Calculations on SiGe:Zn (F-43m, [Zn] = 1.5×10²¹ cm⁻³, 6.25% of the Si sublattice) (ordered alloy, neutral dopants in a periodic supercell, undoped r2SCAN lattice parameters, without SOC) with HSE06 on r2SCAN geometries (remark: not checked against measurements) yield a ΔE on doping of the lowest split VBM level of -0.841 eV, a lowest-sublevel spectral weight of the split valence band edge E<sub>v</sub> of 15 %, a doping-induced shift of the second-lowest sublevel of the split valence band edge of 0.442 eV and a Bloch spectral weight of the second level of the split VBM in order of increasing energy of 82 %. Calculations on 2H-MoS<sub>2</sub>:Ti (P63/mmc, [Ti] = 7.7×10²⁰ cm⁻³, 4.17% of Mo sites) (bulk layered structure, periodically repeated neutral impurities, r2SCAN+rVV10 lattice of the pure host, spin-orbit coupling not included) with r2SCAN on r2SCAN+rVV10 geometries (remark: not checked against measurements; its carriers just fill a band of the ordered array, and might be free in a random alloy) yield a ΔE on doping of the lowest split VBM level of -0.691 eV, a lowest-sublevel spectral weight of the split valence band edge E<sub>v</sub> of 9 %, a doping-induced shift of the second-lowest sublevel of the split valence band edge of 0.140 eV and a Bloch spectral weight of the second level of the split VBM in order of increasing energy of 89 %. With LAK on r2SCAN geometries, we obtain for 3C-SiC (F-43m) with Pb on 3.12% of the C sites (1.5×10²¹ cm⁻³) (periodic array of neutral dopants, at the undoped r2SCAN lattice, no spin-orbit coupling) (remark: not checked against measurements; the valence band edge is ill-defined) a ΔE on doping of the lowest split VBM level of -0.312 eV, a lowest-sublevel spectral weight of the split valence band edge E<sub>v</sub> of 75 %, a doping-induced shift of the second-lowest sublevel of the split valence band edge of 1.301 eV and a Bloch spectral weight of the second level of the split VBM in order of increasing energy of 20 %. Calculations on cubic SrTiO<sub>3</sub> (Pm-3m) with Nb at 3.7% of the Ti positions and a dopant density of 6.2 × 10²⁰ /cm³ (periodically repeated neutral dopants, lattice constants fixed at the undoped r2SCAN values, no SOC) with LAK on r2SCAN geometries (remark: not checked against measurements; forms that distort the whole host were lower) yield a ΔE on doping of the lowest split VBM level of -0.143 eV, a lowest-sublevel spectral weight of the split valence band edge E<sub>v</sub> of 9 %, a doping-induced shift of the second-lowest sublevel of the split valence band edge of -0.034 eV and a Bloch spectral weight of the second level of the split VBM in order of increasing energy of 91 %. With TASK on r2SCAN+rVV10 geometries, we obtain for 2H-MoTe<sub>2</sub>:Br (P63/mmc, [Br] = 5.4×10²⁰ cm⁻³, 2.08% of Te sites) (bulk vdW solid, neutral dopant array, undoped-host lattice parameters from r2SCAN+rVV10, site point group m, SOC off) (remark: not checked against measurements; another form is close in energy, and other methods may prefer it) a shift of the lowest minority-spin VBM-derived level upon doping of -0.029 eV, a spectral weight of the lowest-lying minority-spin level derived from the valence-band edge of 65 %, an energy shift on doping of the second-lowest component of the split valence band maximum in the minority-spin channel of 0.043 eV and a spectral weight of the next-to-lowest minority-spin level formed by the splitting of the top of the valence band of 30 %. With TASK on r2SCAN+rVV10 geometries, we obtain for 2H-MoSe<sub>2</sub>:Si (P63/mmc, [Si] = 6.7×10²⁰ cm⁻³, 2.08% of Se sites) (bulk layered structure, periodically repeated neutral impurities, r2SCAN+rVV10 lattice of the pure host, spin-orbit coupling not included) (remark: not checked against measurements) a ΔE on doping of the lowest split VBM level of -0.052 eV, a lowest-sublevel spectral weight of the split valence band edge E<sub>v</sub> of 90 %, a doping-induced shift of the second-lowest sublevel of the split valence band edge of 0.965 eV and a Bloch spectral weight of the second level of the split VBM in order of increasing energy of 8 %. With r2SCAN meta-GGA, we obtain for BAs:Cd (F-43m, [Cd] = 1.1×10²¹ cm⁻³, 3.12% of the B sublattice) (periodically repeated neutral dopants, lattice constants fixed at the undoped r2SCAN values, no SOC) (remark: not checked against measurements) a ΔE on doping of the lowest split VBM level of -0.825 eV, a lowest-sublevel spectral weight of the split valence band edge E<sub>v</sub> of 26 %, a doping-induced shift of the second-lowest sublevel of the split valence band edge of 0.364 eV and a Bloch spectral weight of the second level of the split VBM in order of increasing energy of 70 %. Calculations on ZnO (P63mc) with Ti on 1.39% of the Zn sites (5.9×10²⁰ cm⁻³) (periodic array of neutral dopants, at the undoped r2SCAN lattice, no spin-orbit coupling) with r2SCAN meta-GGA (remark: not checked against measurements) yield a ΔE on doping of the lowest split VBM level of -0.307 eV, a lowest-sublevel spectral weight of the split valence band edge E<sub>v</sub> of 17 %, a doping-induced shift of the second-lowest sublevel of the split valence band edge of 0.057 eV and a Bloch spectral weight of the second level of the split VBM in order of increasing energy of 74 %.